Computed values

We ran WC on Sc2Ru4GaIn (P4/mmm) (remark: doubtful: it includes the strain energy of another functional's geometry) and found that its E_f is -0.34 eV/atom.

We ran PET-OMat-S (machine-learned potential) on Zn3Rh2MgSi2 (No. 156) and found that its E_f is -0.45 eV/atom.